K3VS4 (space group I-43m) by r²SCAN+rVV10 => net magnetic moment μ 0.0 μB per atom
YHg3 (space group Pm-3m) by DFT (r2SCAN) => net magnetic moment μ 0.0 μB per atom
CaPtGe (space group I4_1md) by DFT (r2SCAN) => E_f -1.0 eV per atom
Bi3Se2S2Cl (space group C2/m) by hybrid DFT (HSE06) => computed smallest direct gap 1.51 eV